Computed values

According to transition-state theory on optB88-vdW//r2SCAN+rVV10 (no better than guessing on published processes), the initial uptake of (1-ethyl-1,4-cyclohexadiene)(ethylbenzene)ruthenium after the inhibitor acetylacetone (enol) (100 Pa; a full layer wherever it stays) on bare TiN(100) vs. amorphous SiO₂ (4.1 OH nm⁻²) (10 Pa precursor partial pressure) (remark: r2SCAN+rVV10 missed its lab check on sticking probabilities; first steps on ideal surfaces, not a film's selectivity; one patch of a glass that a learned potential made; the limits are for a further step that takes 1 s or no time; the reference surface relaxed to a lower form; the slab has a lower form; this approach missed its lab check on selectivity; uptake on SiO2 is rough; uptake on TiN(100) may be too low) has a lower-bound log₁₀ uptake-rate ratio, TiN(100)/SiO₂, at 250 °C of -47.7, a lower-bound log₁₀ uptake-rate ratio, TiN(100)/SiO₂, at 350 °C of -40.8, an upper limit of log10 of the uptake rate on TiN(100) over that on SiO₂ at 250 °C of -43.1 and an upper limit of log10 of the uptake rate on TiN(100) over that on SiO₂ at 350 °C of -35.0.